Simulation summary

Calculations on the etch step (*Ge)(*Si)(*SiH)Ge(OH) + H2O(g) + H2O(g) → (*Si)(*SiH)Ge(OH)2 + *GeH + H2O(g) (H2O breaking the Ge-Ge back bond, with a second H2O as the proton's relay) on (100)-oriented Si0.5Ge0.5 with a 2×1 surface whose dimer atoms each carry one H (at the Ge that starts bonded to O at 1.81, Si at 2.40, Si at 2.47 and Ge at 2.45 Å, whose 2.45 Å bond breaks, 1.22 nm² cell) with r²SCAN+rVV10 (remark: one random arrangement of the alloy) yield a new Ge-O bond length in the product of 1.80 Å and a new Ge-H bond length in the product of 1.53 Å.